Simulation summary

Compound; Symmetry; Functional; Formation energy [eV per atom]
tetragonal Ni5Fe4S4; I4/m; r²SCAN; -0.26
La2Y2NiBi3S; R3m; r2SCAN+rVV10; -1.30
L12 Pt3Cu; Pm-3m; r²SCAN; -0.14
cubic Na2HgF4; Fd-3m; r2SCAN+rVV10; -2.36
Ti7Cd2Ga2B8; Pmn21; r²SCAN; -0.75
monoclinic Ni8PdPt3Ir4O32; P2; r²SCAN; -0.80
monoclinic Mn2GaCrS4; P21/m; r²SCAN; -0.87
HfSiSe; P-3m1; r2SCAN+rVV10; -0.85
orthorhombic TlO(OH); Cmc21; r2SCAN+rVV10; -0.91
hexagonal Fe2Co2GaBi; P-6; r²SCAN; 0.08
cubic ordered Hf0.5Ti0.5W2; F-43m; r²SCAN; -0.06
La2Th2TiN5; Immm; PBEsol; -1.57
tetragonal Ba5Sc2Nb3Te5; I4/mmm; PBEsol; -1.12
monoclinic BaAg4PbGe2S8; C2; r²SCAN; -0.67
orthorhombic ZnBeO2; Pna21; r²SCAN; -2.28
orthorhombic Ba2AgC12Bi2; Pmma; r2SCAN+rVV10; -0.17
monoclinic Ba2Ti13O22; Cc; r2SCAN+U; -3.22
hexagonal ZrOsP; P-62m; r²SCAN; -1.01
orthorhombic ordered Ba2Hf0.5Ti0.5Se2S2; Cmmm; r²SCAN; -2.13
monoclinic Nb9Ir26Zn9; C2/m; r²SCAN; -0.54
monoclinic Sr2Cu2MgZrSe6; P21/c; r²SCAN; -1.48
tetragonal ordered Ge0.2Si0.8C; I-4; HSE06; -0.14
tetragonal NbMoC; P4/nmm; r²SCAN; -0.43
orthorhombic Sc6Hf2Zr; Amm2; PBEsol; 0.00